Compound; Symmetry; Case; Functional; Remark; Calculated band gap E_g [eV]
Ti2Cu3Ni; Cmmm; on the lattice of Ti2Cu3Al; HSE12s; doubtful: it relaxed to a cell whose proportions differ from the given one's by over 8%; 0.00
MgHg2WN4; I-42m; -; PBEsol; -; 0.28